DFT results

crystal	symmetry	system	theory	remark	result
4H-SiC	-	Mg substitutional on Si (Mg_Si), 4H polytype, charge -2, C3v symmetry, local vibrational mode: the 3rd highest of 4, mostly of atoms other than the defect's Mg, degenerate, in a phonon gap	r2SCAN	its lab check passed, but had no case like this	harmonic frequency 703 cm⁻¹; harmonic mode frequency ω (defect Mg as ²⁶Mg instead of ²⁴Mg) 701 cm⁻¹
SiO2 (amorphous, F coverage 4.1 nm⁻²)	-	band of the Si-F stretch of F bonded to Si (mixed with the motion of the slab's own bonds; 4 modes per cell), 1.5 nm² cell	PBEsol	such values missed their lab check in r2SCAN+rVV10; one small patch, and a learned potential made the glass	mean harmonic wavenumber weighted by IR intensity 939 cm⁻¹
H/Si(110) (H-capped everywhere but the reacting site)	-	band of the antisymmetric Si-H stretch of SiH2 bonded to C and Si (one mode per cell) at the reacting site before the step SiH2CH3* → SiH* + CH4(g) (at two bonded surface atoms (Si-SiH2CH3 and Si-H)), 1.3 nm² cell	PBEsol	-	harmonic vibrational frequency 2131 cm⁻¹
Ge	-	H interstitial paired with substitutional B (H_i–B_Ge), at the measured lattice, charge 0, C3v symmetry, local vibrational mode: the 2nd highest of 4, 2-fold degenerate	RPBE	-	harmonic frequency calculated in the 64-atom host supercell with one k-point 607 cm⁻¹
sinoite (Si2N2O)	-	H interstitial paired with a Si-site vacancy (H_i–V_Si), charge -3, C1 symmetry, local vibrational mode: the only one, mainly a stretch of O-H	r2SCAN	rough, as the stretch pulls hard on its neighbours	harmonic frequency 3142 cm⁻¹; harmonic frequency with the defect's H replaced by D 2296 cm⁻¹; harmonic vibrational frequency with ¹⁸O substituted for ¹⁶O at an O site 1.00 Å from the defect H atom 3130 cm⁻¹
monoclinic HfZrO4	#7	H interstitial paired with a C substitutional on O (H_i–C_O), polar orthorhombic phase, Hf and Zr in alternate (001) planes, charge +1, at a 3-fold site of O, C1 symmetry, local vibrational mode: the 3rd highest of 4, a bend or wag of H across its bond to C	PBEsol at r²SCAN's lattice	the structure may be metastable in r2SCAN	harmonic frequency 836 cm⁻¹
zinc-blende SiGe	#216	H interstitial paired with a Si-site vacancy (H_i–V_Si), an ordered alloy, charge -1, C3v symmetry, local vibrational mode: the highest of 2, mainly a stretch of Ge-H	PBEsol at r²SCAN's lattice	the ground state's spin is unsure; another spin is lower in r2SCAN	harmonic frequency calculated in the 64-atom host supercell with one k-point 1803 cm⁻¹
wurtzite GaN	P63mc	vacancy of Ga next to interstitial H, charge -2, Cs symmetry, local vibrational mode: the highest of 4, mainly a stretch of N-H	r2SCAN	-	harmonic frequency 3238 cm⁻¹; harmonic frequency with the defect's H replaced by D 2367 cm⁻¹; harmonic LVM frequency for ¹⁵N instead of ¹⁴N at one nitrogen located 1.03 Å from the defect hydrogen 3231 cm⁻¹
β-Si3N4	-	N on the Si site (N_Si), charge +2, Cs symmetry, local vibrational mode: the 4th highest of 4, mostly of atoms other than the defect's N, in a phonon gap	r2SCAN	its lab check passed, but had no case like this	harmonic frequency 827 cm⁻¹; localised-mode wavenumber in the harmonic approximation for ¹⁵N rather than ¹⁴N on the defect's N site 827 cm⁻¹
gaseous MoI3⁺	-	triplet, cation of: molybdenum triiodide	ωB97X-D3(BJ)	-	harmonic wavenumber of normal mode 1 of 6 in order of increasing frequency 25 cm⁻¹; harmonic wavenumber of normal mode 2 of 6 in order of increasing frequency 27 cm⁻¹; harmonic wavenumber of normal mode 3 of 6 in order of increasing frequency 55 cm⁻¹; harmonic wavenumber of normal mode 4 of 6 in order of increasing frequency 216 cm⁻¹; harmonic wavenumber of normal mode 5 of 6 in order of increasing frequency 300 cm⁻¹; harmonic wavenumber of normal mode 6 of 6 in order of increasing frequency 328 cm⁻¹
wurtzite ZnO	P63mc	S on O's site next to Sn on Zn's site, charge +2, C3v symmetry, local vibrational mode: the highest of 2 found about its light atoms, mainly a stretch of Sn-S, in a phonon gap	r2SCAN	its lab check passed, but had no case like this; further local modes may be missing	harmonic frequency 341 cm⁻¹; harmonic wavenumber ω for the ³⁴S-labeled defect (³⁴S replacing its own ³²S) 335 cm⁻¹
cassiterite (SnO2)	-	H interstitial paired with an In substitutional on Sn (H_i–In_Sn), charge 0, C1 symmetry, local vibrational mode: the 3rd highest of 3, a bend or wag of H across its bond to O	r2SCAN	may lie within the host's longitudinal optical band	harmonic frequency 796 cm⁻¹; harmonic vibrational frequency with ¹⁸O substituted for ¹⁶O at an O site 0.98 Å from the defect H atom 792 cm⁻¹
gaseous MnO3⁻	-	singlet, anion of: manganese trioxide	ωB97X-D3(BJ)	-	harmonic wavenumber of normal mode 1 of 6 in order of increasing frequency 197 cm⁻¹; harmonic wavenumber of normal mode 2 of 6 in order of increasing frequency 359 cm⁻¹; harmonic wavenumber of normal mode 3 of 6 in order of increasing frequency 360 cm⁻¹; harmonic wavenumber of normal mode 4 of 6 in order of increasing frequency 981 cm⁻¹; harmonic wavenumber of normal mode 5 of 6 in order of increasing frequency 1034 cm⁻¹; harmonic wavenumber of normal mode 6 of 6 in order of increasing frequency 1038 cm⁻¹
monoclinic ZrO2	P21/c	C on O's site next to interstitial H, charge +3, at a 3-fold site of O, C1 symmetry, local vibrational mode: the 4th highest of 5, mainly a stretch of O-C	r2SCAN	its lab check passed, but had no case like this	harmonic frequency 950 cm⁻¹; harmonic frequency with ¹³C substituted for ¹²C at the defect C atom 928 cm⁻¹; harmonic vibrational frequency with ¹⁸O substituted for ¹⁶O at an O site 1.44 Å from the defect C atom 932 cm⁻¹
alpha-Al2O3	-	interstitial O paired with a Cl substitutional on O (O_i–Cl_O), charge +1, C1 symmetry, local vibrational mode: the only one, mainly a stretch of O-O	HSE06 at r²SCAN's lattice	its lab check passed, but had no case like this; the structure may be metastable in r2SCAN	harmonic frequency 1237 cm⁻¹
baddeleyite-type HfO2	-	N interstitial (N_i), charge -1, at a 3-fold site of O, C1 symmetry, local vibrational mode: the only one, mainly a stretch of O-N	r2SCAN	its lab check passed, but had no case like this; the structure may be metastable in r2SCAN	harmonic frequency 886 cm⁻¹; localised-mode wavenumber in the harmonic approximation for ¹⁵N rather than ¹⁴N on the defect's N site 871 cm⁻¹; harmonic vibrational frequency with ¹⁸O substituted for ¹⁶O at an O site 1.50 Å from the defect N atom 863 cm⁻¹
gaseous CaBr2	-	name: calcium dibromide	ωB97X-D3(BJ)	-	harmonic wavenumber of normal mode 1 of 4 in order of increasing frequency 34 cm⁻¹; harmonic wavenumber of normal mode 2 of 4 in order of increasing frequency 37 cm⁻¹; harmonic wavenumber of normal mode 3 of 4 in order of increasing frequency 183 cm⁻¹; harmonic wavenumber of normal mode 4 of 4 in order of increasing frequency 377 cm⁻¹
InGaZnO4	P2/m	Si on Ga's site, Ga and Zn ordered in rows, charge +1, Cs symmetry, local vibrational mode: the 3rd highest of 4, mainly a stretch of O-Si	r2SCAN	its lab check passed, but had no case like this	harmonic frequency 810 cm⁻¹; harmonic frequency with the defect's ²⁸Si replaced by ³⁰Si 808 cm⁻¹
gaseous SbHF⁺	-	singlet, cation of: fluorohydridoantimony	ωB97X-D3(BJ)	-	harmonic wavenumber of normal mode 1 of 3 in order of increasing frequency 710 cm⁻¹; harmonic wavenumber of normal mode 2 of 3 in order of increasing frequency 734 cm⁻¹; harmonic wavenumber of normal mode 3 of 3 in order of increasing frequency 2043 cm⁻¹
gaseous YOF	-	name: fluorooxoyttrium	ωB97X-D3(BJ)	-	harmonic wavenumber of normal mode 1 of 3 in order of increasing frequency 172 cm⁻¹; harmonic wavenumber of normal mode 2 of 3 in order of increasing frequency 541 cm⁻¹; harmonic wavenumber of normal mode 3 of 3 in order of increasing frequency 869 cm⁻¹
fluorinated β-Ga2O3(010), with 2.9 terminal F and 8.7 bridging F per nm²	-	band of the antisymmetric Ga-F stretch of F bonded to two Ga (mixed with the skeletal bend at Ga bonded to two F and three O; 4 modes per cell), 1.4 nm² cell	PBEsol	such values missed their lab check in r2SCAN+rVV10	mean harmonic wavenumber weighted by IR intensity 529 cm⁻¹